| formula | symmetry | theory | result | experiment |
|---|---|---|---|---|
| TiCo2Be | Fm-3m | r²SCAN | density 6.82 g/cm³; energy above the convex hull of competing phases -44 meV/atom; cohesion energy 4.83 eV/atom; Fermi-level density of states 0.08 per eV per atom | - |
| LiCaVO4 | Cmcm | r²SCAN | density 3.02 g/cm³; energy above the convex hull of competing phases 2 meV/atom; cohesion energy 5.69 eV/atom | - |
| WTiCs2N4 | #82 | r²SCAN | density 5.68 g/cm³; energy above the convex hull of competing phases -72 meV/atom; cohesion energy 5.15 eV/atom | - |
| PtCs4H4 | #129 | r²SCAN+rVV10 | density 3.15 g/cm³; energy above the convex hull of competing phases 16 meV/atom; cohesion energy 2.42 eV/atom | - |
| Pd3Lu2Li | #123 | GGA-PBEsol | density 10.71 g/cm³; Fermi-level density of states 0.39 per eV per atom | - |
| Sr2CaMgSn2 | P-4m2 | r²SCAN+rVV10 | density 4.05 g/cm³; energy above the convex hull of competing phases 29 meV/atom; cohesion energy 3.20 eV/atom | - |
| Rh2NaO4H | #164 | r²SCAN | density 6.14 g/cm³; energy above the convex hull of competing phases 26 meV/atom; cohesion energy 4.37 eV/atom | - |
| Bi2S2AtI | Pmm2 | r²SCAN+rVV10 | density 6.30 g/cm³; energy above the convex hull of competing phases 42 meV/atom | - |
| copper silver selenide | #129 | r²SCAN | density 7.90 g/cm³; energy above the convex hull of competing phases 52 meV/atom; cohesion energy 3.20 eV/atom; Fermi-level density of states 0.07 per eV per atom | density 7.91 g/cm³ (tetragonal) |
| chalcopyrite cadmium tin arsenide | #122 | r²SCAN | density 5.57 g/cm³; energy above the convex hull of competing phases -63 meV/atom; cohesion energy 2.72 eV/atom; Fermi-level density of states 0.00 per eV per atom | density 5.716 g/cm³ (chalcopyrite, 298 K, X-ray) |
| MoNbAgO6 | #8 | r²SCAN | density 5.30 g/cm³; energy above the convex hull of competing phases 36 meV/atom; cohesion energy 5.62 eV/atom | - |
| molybdenum(VI) oxide | #8 | r²SCAN+D4 | density 3.73 g/cm³; energy above the convex hull of competing phases 110 meV/atom | MoO3 (molybdite, orthorhombic, Pnma): density 4.692 g/cm³ (294 K) |
| BiCaLi | #62 | r²SCAN+rVV10 | density 5.53 g/cm³; energy above the convex hull of competing phases -85 meV/atom; cohesion energy 3.10 eV/atom | - |
| BeCd2Si2O7 | #113 | r²SCAN | density 4.99 g/cm³; energy above the convex hull of competing phases 24 meV/atom; cohesion energy 5.37 eV/atom | - |
| AlGaYb | #164 | r²SCAN | density 7.25 g/cm³; energy above the convex hull of competing phases 28 meV/atom; cohesion energy 3.37 eV/atom; Fermi-level density of states 0.50 per eV per atom | - |
| CsLiH2 | P4/mmm | r²SCAN | density 2.90 g/cm³; energy above the convex hull of competing phases 178 meV/atom; cohesion energy 1.92 eV/atom | - |
| TiGeO4 | #65 | r²SCAN | density 5.17 g/cm³; energy above the convex hull of competing phases 15 meV/atom; cohesion energy 5.88 eV/atom | - |
| Cu3KSb5 | #191 | r²SCAN | density 6.03 g/cm³; energy above the convex hull of competing phases 151 meV/atom; cohesion energy 2.79 eV/atom; Fermi-level density of states 0.59 per eV per atom | - |
| Li4MoB4 | P-3m1 | r²SCAN | density 2.44 g/cm³; energy above the convex hull of competing phases 34 meV/atom; cohesion energy 4.33 eV/atom; Fermi-level density of states 0.30 per eV per atom | - |
| AlNb12Ge2Sb | #202 | GGA-PBEsol | density 8.56 g/cm³; Fermi-level density of states 1.60 per eV per atom | - |
| Li3KCs2Sb2 | #160 | r²SCAN | density 3.13 g/cm³; energy above the convex hull of competing phases 45 meV/atom; cohesion energy 2.13 eV/atom | - |
| W3SiP2 | #189 | r²SCAN | density 12.13 g/cm³; energy above the convex hull of competing phases 45 meV/atom; cohesion energy 6.21 eV/atom; Fermi-level density of states 0.46 per eV per atom | - |
| parkerite-type Bi2Pd3Se2 | - | r²SCAN | density 9.52 g/cm³; energy above the convex hull of competing phases -1 meV/atom; cohesion energy 3.51 eV/atom; Fermi-level density of states 0.28 per eV per atom | - |
| FeB-type thorium monosilicide | - | r²SCAN | density 8.85 g/cm³; energy above the convex hull of competing phases -29 meV/atom; cohesion energy 6.02 eV/atom; Fermi-level density of states 0.55 per eV per atom | density 9.03 g/cm³ (orthorhombic, theoretical density) |